DFT-PBE gives B<sub>3</sub>BiAsSb (space group P3m1) an elastic modulus C<sub>13</sub> of 28.08 GPa, an elastic modulus C<sub>33</sub> of 228.9 GPa, an elastic modulus C<sub>44</sub> of 74.16 GPa, a ν<sub>H</sub> of 0.161, a longitudinal sound speed in the polycrystalline material of 5.466 km s⁻¹ and a transverse sound velocity v<sub>t</sub> of the polycrystalline aggregate of 3.475 km s⁻¹. PBE+D3 predicts that PbHgSe<sub>2</sub> (space group R3m) has an elastic modulus C<sub>13</sub> of 15.57 GPa, an elastic modulus C<sub>33</sub> of 27.77 GPa, an elastic modulus C<sub>44</sub> of 0.92 GPa and a ν<sub>H</sub> of 0.421. DFT-PBE gives wurtzite AlAs (space group P63mc) (on the lattice of GaAs) an elastic modulus C<sub>13</sub> of 27.57 GPa, an elastic modulus C<sub>33</sub> of 134.6 GPa, an elastic modulus C<sub>44</sub> of 31.62 GPa, a ν<sub>H</sub> of 0.246, a longitudinal sound speed in the polycrystalline material of 5.675 km s⁻¹ and a transverse sound velocity v<sub>t</sub> of the polycrystalline aggregate of 3.292 km s⁻¹. Experimentally, unstrained AlAs (F-43m) has a longitudinal speed of sound of 5.7 km/s (approximate, derived from GaAs/AlAs superlattice line frequencies with elastic model, along growth axis, Raman folded acoustic phonons). Experimentally, unstrained AlAs (zincblende, F-43m) has a Poisson's ratio of 0.3. PW91 predicts that GaBP<sub>2</sub> (space group P3m1) has an elastic modulus C<sub>13</sub> of 39.64 GPa, an elastic modulus C<sub>33</sub> of 293.1 GPa and an elastic modulus C<sub>44</sub> of 62.55 GPa. rev-vdW-DF2 predicts that ordered W<sub>0.25</sub>Mo<sub>0.75</sub>S<sub>2</sub> (space group P-6m2) has an elastic modulus C<sub>13</sub> of 11.06 GPa, an elastic modulus C<sub>33</sub> of 52.77 GPa, an elastic modulus C<sub>44</sub> of 17.32 GPa and a ν<sub>H</sub> of 0.213. DFT-PBE predicts that GaAl2BN4 (space group P3m1) has an elastic modulus C<sub>13</sub> of 90.98 GPa, an elastic modulus C<sub>33</sub> of 502.4 GPa and an elastic modulus C<sub>44</sub> of 99.04 GPa. DFT-PBE gives ordered Na<sub>0.5</sub>Li<sub>0.5</sub>NbO<sub>2</sub> (space group P-3m1) an elastic modulus C<sub>13</sub> of 44.46 GPa, an elastic modulus C<sub>33</sub> of 248.0 GPa, an elastic modulus C<sub>44</sub> of 61.04 GPa, a ν<sub>H</sub> of 0.233, a longitudinal sound speed in the polycrystalline material of 7.131 km s⁻¹ and a transverse sound velocity v<sub>t</sub> of the polycrystalline aggregate of 4.207 km s⁻¹. DFT-PBEsol predicts that Mn<sub>6</sub>CuAlC<sub>2</sub> (space group P4/mmm) has an elastic modulus C<sub>13</sub> of 89.50 GPa, an elastic modulus C<sub>33</sub> of 404.2 GPa, an elastic modulus C<sub>44</sub> of 83.70 GPa and a largest local magnetic moment (spin contribution) of 2.238 μ_B.